Computed values

When ordered Sn₀.₂₅Ge₀.₇₅ in R3m is calculated with r2SCAN, the density of electronic states g(E) within roughly 0.4 eV on either side of the Fermi level is 0.051 states/eV per atom.
We ran r2SCAN on Fe₄Pt₅Ni₇ in P4̄m2 and found that its density of electronic states g(E) within roughly 0.4 eV on either side of the Fermi level is 0.589 states/eV per atom, its spin polarisation near the Fermi level is -55.94 % and its maximum spin magnetic moment on a single atom is 3.362 Bohr magnetons.
When GaAl₅P₆ in C2/m is calculated with PBE, the density of electronic states g(E) within roughly 0.4 eV on either side of the Fermi level is 0.211 states/eV per atom.
We ran PBE+rVV10L on rock-salt TiN (remark: doubtful: the k-mesh, or the interpolation on it, may be too coarse) and found that its density of electronic states g(E) within roughly 0.4 eV on either side of the Fermi level is 0.416 states/eV per atom.
When V_Si⁰ (site 1 of 3) in ordered TiSi₀.₇₅Ge₀.₂₅ in P2/m (32 atoms/cell) is calculated with PBEsol, the density of electronic states g(E) within roughly 0.4 eV on either side of the Fermi level is 0.661 states/eV per atom.
When O substituting for C in rock-salt TaC in Fm-3m (1 in 16) is calculated with PBE, the density of electronic states g(E) within roughly 0.4 eV on either side of the Fermi level is 0.295 states/eV per atom.
When Fe_Ni (next to 8 Zn) in Ni₅Zn₂Al₃ in P4/mmm (doped with 20% iron) is calculated with PBE, the density of electronic states g(E) within roughly 0.4 eV on either side of the Fermi level is 0.555 states/eV per atom, the spin polarisation near the Fermi level is -16.27 %, the net spin magnetisation per cell is 2.229 Bohr magnetons and the maximum spin magnetic moment on a single atom is 2.428 Bohr magnetons.
When Hf3ZrN4 in Pm-3m is calculated with PBEsol, the density of electronic states g(E) within roughly 0.4 eV on either side of the Fermi level is 0.302 states/eV per atom, the shear modulus (VRH average) is 170.8 GPa, the VRH Young's modulus is 427.6 GPa, the maximum zone-centre phonon frequency ω_max of the modelled cell is 537.8 cm^-1, the formation energy referenced to the Fm3̄m phases of ZrN and HfN is 2.141 meV atom⁻¹ and the Poisson's ratio ν_H in the Hill approximation is 0.252.
We ran PBEsol on ordered Hf₀.₅Ti₀.₅Si in Pmn2₁ and found that its density of electronic states g(E) within roughly 0.4 eV on either side of the Fermi level is 0.348 states/eV per atom.
When As_Si (10-fold site) in CoCuSi₄ in R3̄m (+4.5% (0001) biaxial strain ({111} of the parent cubic lattice), 1 out of 16 replaced) is calculated with PBE, the density of electronic states g(E) within roughly 0.4 eV on either side of the Fermi level is 0.338 states/eV per atom.
When Si5C in I-4m2 is calculated with PBEsol, the density of electronic states g(E) within roughly 0.4 eV on either side of the Fermi level is 0.103 states/eV per atom.
We ran PBE on Pd₃NiGe₂Si₂ in Pm and found that its density of electronic states g(E) within roughly 0.4 eV on either side of the Fermi level is 0.281 states/eV per atom.
We ran optB86b-vdW on ordered Si₀.₅Ge₀.₂₅Sn₀.₂₅ in P3m1 and found that its density of electronic states g(E) within roughly 0.4 eV on either side of the Fermi level is 0.087 states/eV per atom.
We ran r2SCAN on Cl_Br in Cu₂SeBr in R3m (doped with 14.3% chlorine) and found that its density of electronic states g(E) within roughly 0.4 eV on either side of the Fermi level is 0.533 states/eV per atom.
We ran PBE on Ta₂W₃CN₄ in P6̄m2 and found that its density of electronic states g(E) within roughly 0.4 eV on either side of the Fermi level is 0.395 states/eV per atom.
We ran PW91 on Bi_Ta (3-fold site) in TaTiN₂ in P6̄ (doped with 11.1% bismuth) and found that its density of electronic states g(E) within roughly 0.4 eV on either side of the Fermi level is 0.350 states/eV per atom.